Calculated properties

At the DFT-r2SCAN level, the (110) face of F₆SnTi (P1) shows a surface energy of 0.22 J/m2. At the r2SCAN+rVV10 level, the (201) face of Sb₂Zn (Pna2₁) shows a surface energy of 0.58 J/m2. At the DFT-r2SCAN level, the (100) face of Co₆CuFe (Fm3̄m) shows a surface energy of 2.38 J/m2. According to r2SCAN+rVV10, the (221) face of Cl₃CsSb (Pm3̄m) has a surface energy of 0.11 J/m2. According to r2SCAN+D4, the (0001) face of Bi₂CdS₂Se₂ (R3̄m) has a surface energy of 0.12 J/m2. At the DFT-r2SCAN level, the (10-17) surface of Cr3Tc2C4 (R3m) (no spin) shows a surface energy of 3.06 J/m2. According to r2SCAN+rVV10, the (010) face of AgLiSe₂ (P2₁/c) has a surface energy of 0.39 J/m2. According to r2SCAN+rVV10, the (310) face of Br₅GaSn₂ (I4/mcm) has a surface energy of 0.23 J/m2.